Within HSE06 hybrid DFT, Zn2Be11S12 in C2/c is found to have a theoretical band gap of 1.1 eV. Within an optimally tuned hybrid with spin-orbit coupling, Na₂S₄SiZn in No. 7 is found to have a theoretical band gap of 5.3 eV.